Simulation summary

InHfIrO<sub>6</sub> [P4<sub>2</sub>nm] by r2SCAN => C11 262 GPa, C12 191 GPa, C13 171 GPa, C33 403 GPa, C44 90.6 GPa, C66 183 GPa